Simulation summary

r²SCAN+rVV10 predicts that NaHgAlCl₄ (P2₁/m, no. 11) has an effective mass of electrons of 0.62 mₑ.
r²SCAN+rVV10 gives FrCeCuS₃ (Cmcm, no. 63) an effective mass of electrons of 28.00 mₑ.